Simulation summary

B1 N3 Zr4 [Cmcm, No. 63], (010) facet by r²SCAN -> specific surface energy 1.47 J m⁻²
B2 Mo1 V1 [Amm2, No. 38], (113) facet by r2SCAN+rVV10 -> specific surface energy 3.88 J m⁻²
inverse spinel nickel ferrite [P4₁22, No. 91], (110) facet by r2SCAN+U+rVV10 (remark: may be polar) -> specific surface energy 1.87 J m⁻²
Ge3 Na1 Sb1 Te5 [Cm, No. 8], (001) facet by r2SCAN+rVV10 -> specific surface energy 0.33 J m⁻²
TiS₃ (titanium trisulfide) [P2₁/m, No. 11], (101) facet by r2SCAN+rVV10 -> specific surface energy 0.33 J m⁻²
Mg5 Nb1 Rh6 [P3̄m1, No. 164], (011̄2) facet by r²SCAN -> specific surface energy 1.99 J m⁻²
Mn3 Ru1 Ta2 [P6₃/mmc, No. 194], (101̄2) facet by r²SCAN -> specific surface energy 2.72 J m⁻²
La3SnN [Pm-3m], (210) surface by r²SCAN -> specific surface energy 0.96 J m⁻²